First-principles data

* cobalt monosilicide [P2<sub>1</sub>3], unsupported (100) film with a thickness of 1.1 nm, made, film of 20 atomic layers, two mixed Co/Si surfaces cut 0.87 Å above the underlying Co/Si layer, top surface covered with an ordered hydrogen adlayer of 5.2 atoms nm⁻²: RPBE on rescaled r2SCAN geometries (remark: functionals differ widely on its moments) max. site magnetic moment 0.79 Bohr magnetons, minimum atomic magnetic moment m<sub>min</sub> (negative when opposite to the largest moment) -0.04 Bohr magnetons, Σμ_i over all atoms in the 21-atom cell 1.44 Bohr magnetons
* titanium monoaluminide [P4/mmm], unsupported (111) film with a thickness of 0.23 nm, made, orientation relative to the four-atom cell axes, thickness of 1 atomic plane: r2SCAN (remark: magnetic here, unlike the bulk, perhaps spuriously) max. site magnetic moment 1.44 Bohr magnetons, minimum atomic magnetic moment m<sub>min</sub> (negative when opposite to the largest moment) 0.00 Bohr magnetons, Σμ_i over all atoms in the 2-atom cell 1.44 Bohr magnetons
* tungsten monocarbide [P-6m2], freestanding [2-1-10]-oriented nanowire, 1.54 nm in diameter,, modeled as a periodic W<sub>26</sub>C<sub>26</sub> cell of 52 atoms: PBEsol on rescaled r2SCAN geometries (remark: functionals differ widely on its moments; its moments gain little, and may vanish with more k-points) max. site magnetic moment 0.00 Bohr magnetons
* cobalt disilicide [Fm-3m], freestanding [110]-oriented nanowire, 0.62 nm in diameter,, modeled as a periodic Co<sub>3</sub>Si<sub>6</sub> cell of 9 atoms: RPBE on rescaled r2SCAN geometries (remark: functionals differ widely on its moments) max. site magnetic moment 0.60 Bohr magnetons, minimum atomic magnetic moment m<sub>min</sub> (negative when opposite to the largest moment) 0.00 Bohr magnetons, Σμ_i over all atoms in the 9-atom cell 1.36 Bohr magnetons
* W [Im-3m], free-standing 1.04 nm diameter [110] nanowire, 24 atoms per repeat: RPBE on rescaled r2SCAN geometries max. site magnetic moment 0.09 Bohr magnetons, minimum atomic magnetic moment m<sub>min</sub> (negative when opposite to the largest moment) -0.01 Bohr magnetons, Σμ_i over all atoms in the 24-atom cell 0.26 Bohr magnetons
* titanium mononitride [Fm-3m], unsupported (111) film with a thickness of 1.1 nm, made, atomic layers: 9, termination: Ti on both faces: PBEsol on rescaled r2SCAN geometries max. site magnetic moment 0.40 Bohr magnetons, minimum atomic magnetic moment m<sub>min</sub> (negative when opposite to the largest moment) -0.06 Bohr magnetons, Σμ_i over all atoms in the 9-atom cell 0.72 Bohr magnetons
* tantalum metal [Im-3m], freestanding [111]-oriented nanowire, 0.75 nm in diameter,, 7 atoms/cell: RPBE on rescaled r2SCAN geometries (remark: functionals differ widely on its moments) max. site magnetic moment 0.00 Bohr magnetons
* cobalt metal [P6<sub>3</sub>/mmc], unsupported (10-10) film with a thickness of 0.64 nm, made, 6-atomic-layer slab, Co-terminated on both sides with an unrelaxed first interlayer spacing of 0.71 Å: PBEsol max. site magnetic moment 1.76 Bohr magnetons, minimum atomic magnetic moment m<sub>min</sub> (negative when opposite to the largest moment) 1.62 Bohr magnetons, Σμ_i over all atoms in the 6-atom cell 10.02 Bohr magnetons